First-principles data

At the Boltzmann equation in r2SCAN, with Hf's mass set to 16 level, Hf6ON (space group R-3) (temperature: 1000, mass of: Hf, mass: 16.0) (remark: without scattering by electrons; metallic, and in good metals electrons carry most of the heat; the lattice part leaves out scattering by electrons, so may be too high) shows an average lattice thermal conductivity at 1000 K (BTE, r2SCAN) with the atomic mass of one element changed of 8.75 W/m·K, a largest principal value of the r2SCAN BTE lattice thermal conductivity tensor at 1000 K with the mass of one element artificially altered of 9.74 W/m·K, a smallest principal component of the lattice thermal conductivity tensor at 1000 K from the Boltzmann transport equation with r²SCAN and a modified mass for one element of 8.26 W/m·K, a ratio of maximum to minimum directional lattice thermal conductivity at 1000 K from the Boltzmann transport equation with r2SCAN and an altered atomic mass for one element of 1.18, an orientationally averaged lattice thermal conductivity κ_l at 1000 K with monoisotopic elements and mass substitution on one species (Peierls–Boltzmann equation, r2SCAN) of 8.78 W/m·K and a lattice thermal conductivity along the a axis at 1000 K from the Boltzmann transport equation in r2SCAN with the atomic mass of one element changed of 8.26 W/m·K.